Calculated properties

Q: What does r2SCAN give for the (100) surface of KAg9Al2 (I41/amd)?
A: The γ_surf is 0.80 J m⁻².

Q: What does HSE06 give for Tl2HgSiSe4 (I-42m)?
A: The computed band-gap energy is 1.43 eV.

Q: What does r2SCAN give for an ordered Sr0.25Ca0.75O(1 0 0) slab (Cmmm)?
A: The γ_surf is 0.71 J m⁻².

Task: estimate the HSE06 result for LiAsTeO6 (R3).
Answer: computed band-gap energy 3.11 eV